Calculations on InSbO3 [R-3, No. 148] with r2SCAN+rVV10 shifted to the HSE06 gap yield a refractive index at 589 nm (E ⊥ c) of 2.09 and a refractive index n in the crystallographic c direction at λ = 589 nm of 1.97.

With r2SCAN shifted to the HSE06 gap, we obtain for SrHClF2 [P21/m] a real part of the refractive index for E ∥ b at 589 nm of 1.59, a 589 nm index of refraction with vibration direction nearly normal to (001) of 1.61 and a principal refractive index at 589 nm (4° from a) of 1.65.

Calculations on Li2GeMoN4 [I-4, No. 82] with r2SCAN shifted to the HSE06 gap yield a refractive index at 589 nm (E ⊥ c) of 2.51 and a refractive index n in the crystallographic c direction at λ = 589 nm of 2.60.

With r2SCAN+rVV10 shifted to the HSE06 gap, we obtain for Cs2KGaAs2 [Ibam] a refractive index along the a axis at 589 nm of 3.19, a real part of the refractive index for E ∥ b at 589 nm of 3.07 and a refractive index n in the crystallographic c direction at λ = 589 nm of 3.34.